formula	symmetry	system	functional	remark	result	measured
Lu1 P5 Y4	I4/m	-	DFT-r2SCAN	-	reflectance (589 nm) 36.00 %; n at 589 nm 3.277; absorption index k at 589 nm 1.480; n at 193 nm 1.955; absorption index k at 193 nm 2.022	-
B1 O1 Sb1 V1	P4/nmm	on the lattice of VBAsO	DFT-r2SCAN	-	reflectance (589 nm) 46.40 %; n at 589 nm 3.112; absorption index k at 589 nm 2.513; n at 193 nm 1.202; absorption index k at 193 nm 1.927	-
Ni1 Ta7	I4/mmm	on the lattice of V7Ni	BEEF-vdW	-	reflectance (589 nm) 71.83 %; n at 589 nm 3.609; absorption index k at 589 nm 5.478; n at 193 nm 2.316; absorption index k at 193 nm 2.805	-
Mg2 Y3	P4/mmm	at 3 GPa	DFT-r2SCAN	-	reflectance (589 nm) 52.72 %; n at 589 nm 2.904; absorption index k at 589 nm 3.054; absorption index k at 193 nm 1.670	-
C3 Hf1 N1 Ta4	Cm	+0.5% uniaxial strain along [100]	DFT-r2SCAN	-	reflectance (589 nm) 59.12 %; n at 589 nm 3.284; absorption index k at 589 nm 3.712; n at 193 nm 2.138; absorption index k at 193 nm 1.829	-
Ag1 O6 Pd1 Pt2	Cmmm	+2.4% biaxial strain in the (001) plane, other dimensions held	DFT-PBEsol	-	reflectance (589 nm) 44.00 %; n at 589 nm 3.544; absorption index k at 589 nm 2.160; n at 193 nm 1.557; absorption index k at 193 nm 1.365	-
Ti4RuAu	P4/mmm	-	MS-PBEl	-	reflectance (589 nm) 59.61 %; n at 589 nm 3.844; absorption index k at 589 nm 3.822; n at 193 nm 1.188; absorption index k at 193 nm 2.420	-
GePb5C5Sn	Pmm2	-	DFT-r2SCAN	-	reflectance (589 nm) 36.95 %; absorption index k at 589 nm 1.558; n at 193 nm 1.631; absorption index k at 193 nm 2.132	-
Au	Fm-3m	+1.5% biaxial strain in the (111) plane, other dimensions held	DFT-PBEsol	doubtful: two programs disagree under PBEsol	reflectance (589 nm) 64.53 %; n at 589 nm 1.062; absorption index k at 589 nm 2.779; n at 193 nm 1.595	unstrained Au (fcc, Fm-3m): refractive index 0.179 (at 1000 nm)
Al1 Ca2 Ir1 O6	C2/m	-	DFT-r2SCAN	-	reflectance (589 nm) 23.62 %; n at 589 nm 2.170; absorption index k at 589 nm 1.147; n at 193 nm 1.768; absorption index k at 193 nm 0.846	-
Co1 In5 Y1	P4/mmm	-	WC	-	reflectance (589 nm) 66.59 %; n at 589 nm 3.702; absorption index k at 589 nm 4.713; n at 193 nm 0.689; absorption index k at 193 nm 2.232	-
Al5 Ni1 Ti1 W1	P2	+3% uniaxial strain along [010], other dimensions held	DFT-PBEsol	-	reflectance (589 nm) 46.75 %; n at 589 nm 3.463; absorption index k at 589 nm 2.469; n at 193 nm 1.517; absorption index k at 193 nm 2.933	-
Cd3Mg2Cu2As4	P-3m1	-	DFT-PBEsol	-	reflectance (589 nm) 53.28 %; n at 589 nm 3.766; absorption index k at 589 nm 3.087; n at 193 nm 0.950; absorption index k at 193 nm 2.209	-
beta′-TaRu	-	-0.5% biaxial strain in the (100) plane	TM	-	reflectance (589 nm) 50.50 %; n at 589 nm 4.137; absorption index k at 589 nm 2.654; n at 193 nm 1.320; absorption index k at 193 nm 3.224	-
Fe1 Si2 Ti2	C2/m	-2% biaxial strain in the (001) plane	DFT-r2SCAN	-	reflectance (589 nm) 53.78 %; n at 589 nm 3.307; absorption index k at 589 nm 3.174; n at 193 nm 2.002; absorption index k at 193 nm 2.055	-
NbAs	Pnma	-	DFT-PBEsol	-	reflectance (589 nm) 46.48 %; n at 589 nm 3.730; n at 193 nm 2.075; absorption index k at 193 nm 2.702	-
trigonal selenium	-	+4.5% shear strain between [11-20] and [0001]	mBJ	-	reflectance (589 nm) 28.48 %; n at 589 nm 3.257; absorption index k at 589 nm 0.306; n at 193 nm 1.881; absorption index k at 193 nm 0.908	unstrained Se (P3121): refractive index 3 (at 589 nm, in the basal plane, uniaxial form)
Ca3 Ga2 O6	I4/mmm	-	GW (G0W0 from PBE)	-	reflectance (589 nm) 9.405 %; n at 589 nm 1.885; absorption index k at 589 nm 0.000; n at 193 nm 2.180; absorption index k at 193 nm 0.236	-
L12 Pd₃Sn	-	+1.5% biaxial strain in the (111) plane	DFT-PBEsol	-	reflectance (589 nm) 68.77 %; n at 589 nm 3.220; absorption index k at 589 nm 4.841; n at 193 nm 1.416; absorption index k at 193 nm 1.828	-
Y6FeO12	R-3	-	DFT-r2SCAN	-	reflectance (589 nm) 27.23 %; n at 589 nm 2.678; absorption index k at 589 nm 1.092; n at 193 nm 2.155; absorption index k at 193 nm 0.398	-
Ba1 Cu1 Lu1 Ni1 O5	P4mm	-	MVS	-	reflectance (589 nm) 46.67 %; n at 589 nm 1.329; absorption index k at 589 nm 2.132; n at 193 nm 1.952; absorption index k at 193 nm 0.497	-
Fe1 O3 Sc1	R3̄c	-	DFT-PBEsol	doubtful	reflectance (589 nm) 23.23 %; n at 589 nm 2.007; absorption index k at 589 nm 1.190; n at 193 nm 2.192; absorption index k at 193 nm 1.559	-
B2 TiIr	-	at 8 GPa	DFT-r2SCAN	-	reflectance (589 nm) 41.37 %; absorption index k at 589 nm 1.896; n at 193 nm 1.008	-
B2 Ca1 La1 Ni6 Pt2	P6/mmm	+1% biaxial strain in the (0001) plane	DFT-PBEsol	-	reflectance (589 nm) 57.76 %; n at 589 nm 3.389; absorption index k at 589 nm 3.582; n at 193 nm 1.384; absorption index k at 193 nm 1.771	-